DFT results

S-doped a-Ti0.50Si0.50/Si contact (wide-cell sample 9, dopant on Si site 8 in plane 4, with 4 Si neighbors) | a tunnelling model on r2SCAN (VASP, relaxed) | log10 of the contact resistivity in Ω cm² -9.43
In in a void on the film side of the a-Ti0.50Si0.50/Si interface (sample 25, site 2, coordinated by 2 Ti and 7 Si) | a tunnelling model on r2SCAN (VASP, relaxed, spin orbit: False) | log10 of the contact resistivity in Ω cm² -8.76
amorphous Ti0.50Si0.50 contact on Si (sample 8) with B in place of the Si atom at site 11 in the film (adjacent to 7 Ti and 2 Si) | a tunnelling model on r2SCAN (VASP, relaxed, force limit: 0.01) | log10 of the contact resistivity in Ω cm² -8.84
Se in a void on the film side of the a-Ti0.50Si0.50/Si interface (sample 11, site 1, coordinated by 2 Ti and 4 Si) | a tunnelling model on r2SCAN (VASP, relaxed) | log10 of the contact resistivity in Ω cm² -9.25
Ga-doped a-Ti0.50Si0.50/Si contact (sample 17, dopant on Si site 1 in plane 3, with 4 Si neighbors) | a tunnelling model on r2SCAN (VASP, relaxed) | log10 of the contact resistivity in Ω cm² -9.28
As for Si in plane 2 (site 1, with 4 Si as neighbours) at a contact of amorphous Ti0.50Si0.50 on Si, sample 17 | a tunnelling model on r2SCAN (VASP, relaxed) | log10 of the contact resistivity in Ω cm² -9.30
Sb-doped a-Ti0.50Si0.50/Si contact sample 23 (dopant on Si site 4, layer 2, coordination: 2 Ti + 3 Si) | a tunnelling model on HSE06 + SOC | log10 of the contact resistivity in Ω cm² -9.26